Computed values

According to transition-state theory on optB88-vdW//r²SCAN+rVV10, pentakis(dimethylamido)tantalum adsorbed on a full inhibitor layer of butanethiol (bound by BuSH → C4H9S* + ½ H2; 6.1 per nm²), less one molecule per cell, on clean (110) surface of tungsten (1.48 nm² cell, gas at 10 Pa) (remark: not checked against measurements; the reference layer relaxed to a lower form; with estimated vibrations) has a log10 of the equilibrium fractional coverage by the intact molecule at 250 °C, ignoring reactions of -8.0.
At the transition-state theory on r²SCAN+rVV10 level, the reaction C2H5O* → C2H4O + H* at a full inhibitor layer of ethanol (bound by EtOH → C2H5O* + ½ H2; 6.7 per nm²) on clean TiN(100) (1.78 nm² cell) (remark: this method missed its lab check on layers' densities and losses; a structure isn't fully relaxed; an approximate top, which may be no true saddle; the reference surface relaxed to a lower form; the saddle may be that of another motion; with estimated vibrations) shows a log10 of the forward pre-exponential factor (in s⁻¹) at 250 °C of 13.5 and a lg(k_forward/s⁻¹) at 250 °C of -13.9.
At the transition-state theory on rev-vdW-DF2//r²SCAN+rVV10 level, the reaction [C4H10O3P]H* + Ru(EtCp)2 → [C4H10O3P]Ru(EtCp)* + EtCpH (Ru(EtCp)2 = bis(ethylcyclopentadienyl)ruthenium) at a full inhibitor layer of butylphosphonic acid (bound by BuPO3H2 + OH* → PC4H10O3* + H2O; 4.5 per nm²), less one molecule per cell, on hydroxylated (-111) surface of monoclinic ZrO2, with 4.5 bridging OH groups per nm² (1.33 nm² cell, gas at 10 Pa) (remark: not checked against measurements; the reference layer relaxed to a lower form; with estimated vibrations) shows a 250 °C desorption rate constant of the gaseous product, as log10(k/s⁻¹) of 8.4.
According to ωB97M-V//r²SCAN+rVV10, the reaction [C6H6N]* + Hf(OiPr)4 → OiPr* + [C6H6N]Hf(OiPr)3 (Hf(OiPr)4 = tetraisopropoxohafnium) at a full inhibitor layer of aniline (bound by aniline + OH* → C6H6N* + H2O; 4.2 per nm²) on amorphous HfO2 with 6.7 OH/nm² (1.19 nm² cell) (remark: not checked against measurements; one patch of a glass that a learned potential made; the separated products may be too high) has a reaction energy from the separated reactants to the separated products of 0.62 eV.
According to transition-state theory on optB88-vdW//r²SCAN+rVV10, MoCl5 adsorbed on a full inhibitor layer of iodoethane (bound by EtI → C2H5* + I*; 2.6 per nm²), less one molecule per cell, on clean (110) surface of molybdenum (1.54 nm² cell, gas at 10 Pa) (remark: not checked against measurements; the inhibitors move aside, over an unknown barrier; with estimated vibrations) has a log10 of the equilibrium fractional coverage by the intact molecule at 400 °C, ignoring reactions of 0.0.
According to rev-vdW-DF2//r²SCAN+rVV10, the reaction Ru(tmm)(CO)3 → Ru(tmm)(CO)2* + CO (Ru(tmm)(CO)3 = tricarbonyl(trimethylenemethane)ruthenium) on 2×1 reconstruction of Si(100) with one OH and one H coadsorbed on each dimer and OH at the same end of every dimer in a row (1.18 nm² cell) (remark: not checked against measurements) has an adsorbed-product state energy with respect to the isolated reactants of 0.82 eV, a reaction energy from the separated reactants to the separated products of 1.02 eV and a reaction energy for desorption of the gaseous product of 0.20 eV.
According to transition-state theory on r²SCAN+rVV10, the reaction C8H18O3P* + H2 → OctPO3H2 + H* at a full inhibitor layer of octylphosphonic acid (bound by OctPO3H2 + NH2* → PC8H18O3* + NH3; 4.3 per nm²) on amorphous Si3N4 surface with 4.3 NH2 nm⁻² and 4.3 NH nm⁻² (1.16 nm² cell, gas at 10 Pa) (remark: this method missed its lab check on layers' densities and losses; its edge-sharing tetrahedra may be unusually reactive; one patch of a glass that a learned potential made; the slab has a lower form) has a log10 of the rate constant of the reverse reaction in s⁻¹ at 250 °C of -1.3, a kB T² d ln k_des/dT for the gaseous product at 250 °C of 2.13 eV, a log₁₀ of the Arrhenius prefactor for desorption of the gaseous reaction product, in s⁻¹, at 250 °C of 20.8, a 250 °C desorption rate constant of the gaseous product, as log10(k/s⁻¹) of 0.3 and a log10 of the reaction probability per impingement at T = 250 °C of -27.9.
At the r²SCAN+rVV10 level, tricarbonyl(trimethylenemethane)ruthenium adsorbed on a full inhibitor layer of butanoic acid (bound by nPrCOOH → C4H7O2* + ½ H2; 6.1 per nm²) on clean (111) surface of copper (1.48 nm² cell) (remark: not checked against measurements) shows a molecular ΔE_ads (negative for binding) of -0.40 eV.
At the transition-state theory on optB88-vdW//r²SCAN+rVV10 level, the reaction [C6H6N]* + MoO2Cl2 → Cl* + [C6H6N]MoO2Cl at a full inhibitor layer of aniline (bound by aniline + OH* → C6H6N* + H2O; 3.3 per nm²), less one molecule per cell, on hydroxylated hexagonal La2O3(0001), with 10.0 OH per nm² (1.20 nm² cell, gas at 10 Pa) (remark: not checked against measurements; from a constrained structure, not a true saddle; the products lie above the transition state; the slab has a lower form; the surface has many forms, and lower ones may exist; with estimated vibrations) shows a log10 of the net rate per site in s⁻¹ at 250 °C, for this reaction in the absence of competing ones of 4.2, a log10 of the net rate per site in s⁻¹ at 400 °C, for this reaction in the absence of competing ones of 4.2 and a log10 of the net rate per site in s⁻¹ at 550 °C, for this reaction in the absence of competing ones of 4.1.
At the transition-state theory on r²SCAN+rVV10 level, the reaction C3H9Si* → CH3* + C2H6Si* at a full inhibitor layer of (dimethylamino)trimethylsilane (bound by SiMe3(NMe2) → SiC3H9* + C2H6N*; 1.1 per nm²) on Ru(0001), with a quarter layer of O in hcp hollows (2×2) (1.76 nm² cell) (remark: this method missed its lab check on layers' densities and losses; the products may lie far above their lowest places; with estimated vibrations) shows a log10 of the rate constant of the reverse reaction in s⁻¹ at 250 °C of 11.3.
According to optB88-vdW//r²SCAN+rVV10, the reaction [C4H7O]* + Hf(NMe2)4 → NMe2* + [C4H7O]Hf(NMe2)3* (Hf(NMe2)4 = tetrakis(dimethylamido)hafnium) at a full inhibitor layer of butanal (bound by butanal → C4H7O* + ½ H2; 5.4 per nm²), less one molecule per cell, on clean (111) surface of platinum (1.67 nm² cell) (remark: not checked against measurements; the reference layer relaxed to a lower form) has an adsorbed-product state energy with respect to the isolated reactants of 0.48 eV.
According to transition-state theory on r²SCAN+rVV10, the reaction Ru(EtCp)2 → C14H17Ru* + H* (by C-H scission; Ru(EtCp)2 = bis(ethylcyclopentadienyl)ruthenium) at a full inhibitor layer of bis(dimethylamino)dimethylsilane (bound by SiMe2(NMe2)2 + H* → SiC4H12N* + C2H7N; 2.0 per nm²), less one molecule per cell, on model native oxide of Mo: a-MoO3, 4.1 OH nm⁻² (1.46 nm² cell, gas at 10 Pa) (remark: not checked against measurements; from a constrained structure, not a true saddle; one patch of a glass that a learned potential made; with estimated vibrations) has a log10 of the rate constant of the reverse reaction in s⁻¹ at 250 °C of 4.7.
According to rev-vdW-DF2//r²SCAN+rVV10, the reaction [C4H9S]* + Ru(tmm)(CO)3 → [C4H9S]Ru(tmm)(CO)2* + CO (Ru(tmm)(CO)3 = tricarbonyl(trimethylenemethane)ruthenium) at a full inhibitor layer of butanethiol (bound by BuSH + OH* → C4H9S* + H2O; 5.7 per nm²) on wurtzite CoO(0001) with 5.7 bridging OH per nm² (a model of cobalt's native oxide) (1.40 nm² cell) (remark: not checked against measurements; from a constrained structure, not a true saddle; this method nearly closes the oxide's gap) has a transition-state energy referenced to the reactants at infinite separation of 6.42 eV and a transition-state energy relative to the adsorbed state of 6.74 eV.
At the transition-state theory on r²SCAN+rVV10 level, the reaction GaCl3 → GaCl2* + Cl* at a full inhibitor layer of aniline (bound by aniline + OH* → C6H6N* + H2O; 4.5 per nm²), less one molecule per cell, on amorphous Al2O3 with 7.2 OH/nm² (1.11 nm² cell, gas at 10 Pa) (remark: not checked against measurements; from a constrained structure, not a true saddle; one patch of a glass that a learned potential made; the slab has a lower form; the top may be a constrained point on the way into the layer; with estimated vibrations) shows a log10 of the frequency factor for reaction of the adsorbed molecule in s⁻¹ at 250 °C of 13.5 and a log10 k_fwd (k_fwd in s⁻¹, adsorbed reactant) at 250 °C of 10.0.
According to rev-vdW-DF2//r²SCAN+rVV10, the reaction MoF6 → MoF5* + F* (opening one of the surface's Si-Ge bonds) on Si0.5Ge0.5(100)-(2×1) slab with one H adsorbed on each atom of the surface dimers (1.22 nm² cell) (remark: r2SCAN+rVV10 missed its lab check on barriers; a spin crossing wasn't calculated; from a constrained structure, not a true saddle; its electronic state is in doubt; one random arrangement of the alloy; the path was followed in a higher electronic state) has a transition-state energy referenced to the reactants at infinite separation of 0.41 eV.
At the transition-state theory on optB88-vdW//r²SCAN+rVV10 level, TiI4 adsorbed on a full inhibitor layer of (dimethylamino)trimethylsilane (bound by SiMe3(NMe2) + H* → SiC3H9* + C2H7N; 0.7 per nm²) on methylated a-SiO2 (SiOCH model) with 2.8 Si-CH3 and 1.4 OH per nm² (1.45 nm² cell, gas at 10 Pa) (remark: not checked against measurements; one patch of a glass that a learned potential made; the slab may have a lower form; with estimated vibrations) shows a log10 of the equilibrium fractional coverage by the intact molecule at 400 °C, ignoring reactions of -8.3.